First-principles data

Task: estimate the scalar-relativistic ωB97M-V result for a pair of neutral F and Re atoms in vacuum (zero of energy at infinitely separated atoms, lowest electronic state obtained) (remark: not checked against measurements; lacks spin-orbit coupling, which matters here).
Answer: interatomic potential energy U(r) at r = 1.4 Å 3.159 eV, interatomic potential energy U(r) at r = 1.5 Å -0.645 eV and interatomic potential energy U(r) at r = 1.6 Å -2.746 eV

Q: What does scalar-relativistic Hartree-Fock give for a pair of neutral Ba and Ta atoms in vacuum (zero of energy at infinitely separated atoms, lowest electronic state obtained) (remark: not checked against measurements; lacks spin-orbit coupling, which matters here)?
A: The interatomic potential energy U(r) at r = 2 Å is 6.500 eV, the interatomic potential energy U(r) at r = 2.2 Å is 2.929 eV, the interatomic potential energy U(r) at r = 2.4 Å is 1.192 eV and the interatomic potential energy U(r) at r = 2.6 Å is 0.324 eV.

Task: estimate the scalar-relativistic CCSD(T) result for an isolated pair of neutral Ca and Ba atoms (lowest electronic state found, relative to the separate atoms) (remark: not checked against measurements).
Answer: interatomic potential energy U(r) at r = 0.4 Å 3464.5 eV, interatomic potential energy U(r) at r = 0.45 Å 2532.3 eV, interatomic potential energy U(r) at r = 0.5 Å 1884.8 eV, interatomic potential energy U(r) at r = 0.7 Å 639.7 eV, interatomic potential energy U(r) at r = 0.8 Å 414.0 eV and interatomic potential energy U(r) at r = 0.9 Å 281.2 eV

Task: estimate the scalar-relativistic r²SCAN result for a pair of neutral Y and Tc atoms in vacuum (zero of energy at infinitely separated atoms, lowest electronic state obtained) (remark: not checked against measurements; r2SCAN's free Tc atom has a configuration that isn't the lowest in CCSD(T)).
Answer: interatomic potential energy U(r) at r = 1 Å 184.3 eV, interatomic potential energy U(r) at r = 1.1 Å 111.3 eV, interatomic potential energy U(r) at r = 1.2 Å 66.98 eV, interatomic potential energy U(r) at r = 1.3 Å 39.56 eV, interatomic potential energy U(r) at r = 1.4 Å 22.41 eV and interatomic potential energy U(r) at r = 1.5 Å 11.74 eV

Q: What does scalar-relativistic ωB97M-V give for a pair of neutral Kr and In atoms in vacuum (zero of energy at infinitely separated atoms, lowest electronic state obtained) (remark: not checked against measurements)?
A: The interatomic potential energy U(r) at r = 1.3 Å is 63.96 eV, the interatomic potential energy U(r) at r = 1.4 Å is 44.40 eV, the interatomic potential energy U(r) at r = 1.5 Å is 31.04 eV, the interatomic potential energy U(r) at r = 1.6 Å is 21.80 eV, the interatomic potential energy U(r) at r = 1.8 Å is 10.89 eV and the interatomic potential energy U(r) at r = 2 Å is 5.529 eV.

Q: What does scalar-relativistic LDA give for a pair of neutral Zn and Cd atoms in vacuum (zero of energy at infinitely separated atoms, lowest electronic state obtained) (remark: not checked against measurements; the basis may hold a barely bound electron too tightly)?
A: The interatomic potential energy U(r) at r = 0.3 Å is 8946.9 eV.

Task: estimate the scalar-relativistic r²SCAN result for a pair of neutral Ne and Cs atoms in vacuum (zero of energy at infinitely separated atoms, lowest electronic state obtained) (remark: not checked against measurements).
Answer: interatomic potential energy U(r) at r = 3.25 Å 0.033 eV

Q: What does scalar-relativistic Hartree-Fock give for a pair of neutral Rb and In atoms in vacuum (zero of energy at infinitely separated atoms, lowest electronic state obtained) (remark: not checked against measurements)?
A: The interatomic potential energy U(r) at r = 1.3 Å is 69.36 eV, the interatomic potential energy U(r) at r = 1.4 Å is 48.95 eV, the interatomic potential energy U(r) at r = 1.5 Å is 34.91 eV, the interatomic potential energy U(r) at r = 1.6 Å is 25.13 eV, the interatomic potential energy U(r) at r = 1.8 Å is 13.38 eV and the interatomic potential energy U(r) at r = 2 Å is 7.362 eV.

Q: What does scalar-relativistic Hartree-Fock give for a pair of neutral Ag and I atoms in vacuum (zero of energy at infinitely separated atoms, lowest electronic state obtained) (remark: not checked against measurements)?
A: The interatomic potential energy U(r) at r = 0.35 Å is 9238.8 eV, the interatomic potential energy U(r) at r = 0.4 Å is 6423.0 eV, the interatomic potential energy U(r) at r = 0.45 Å is 4667.2 eV, the interatomic potential energy U(r) at r = 0.5 Å is 3475.3 eV, the interatomic potential energy U(r) at r = 0.6 Å is 1979.9 eV and the interatomic potential energy U(r) at r = 0.7 Å is 1152.4 eV.

Q: What does scalar-relativistic CCSD(T) give for a pair of neutral P and Ca atoms in vacuum (zero of energy at infinitely separated atoms, lowest electronic state obtained) (remark: not checked against measurements)?
A: The interatomic potential energy U(r) at r = 0.15 Å is 10548.7 eV, the interatomic potential energy U(r) at r = 0.2 Å is 6049.2 eV, the interatomic potential energy U(r) at r = 0.25 Å is 3834.8 eV, the interatomic potential energy U(r) at r = 0.3 Å is 2645.2 eV, the interatomic potential energy U(r) at r = 0.35 Å is 1846.1 eV and the interatomic potential energy U(r) at r = 0.4 Å is 1303.3 eV.

Task: estimate the scalar-relativistic CCSD(T) result for a pair of neutral Be and Sn atoms in vacuum (zero of energy at infinitely separated atoms, lowest electronic state obtained) (remark: not checked against measurements).
Answer: interatomic potential energy U(r) at r = 1.5 Å 6.460 eV, interatomic potential energy U(r) at r = 1.6 Å 4.006 eV, interatomic potential energy U(r) at r = 1.8 Å 1.088 eV, interatomic potential energy U(r) at r = 2 Å -0.307 eV and interatomic potential energy U(r) at r = 2.2 Å -0.926 eV

Q: What does scalar-relativistic CCSD(T) give for a pair of neutral Ca and Te atoms in vacuum (zero of energy at infinitely separated atoms, lowest electronic state obtained) (remark: not checked against measurements)?
A: The interatomic potential energy U(r) at r = 2 Å is 2.797 eV, the interatomic potential energy U(r) at r = 2.2 Å is -0.310 eV and the interatomic potential energy U(r) at r = 2.4 Å is -1.748 eV.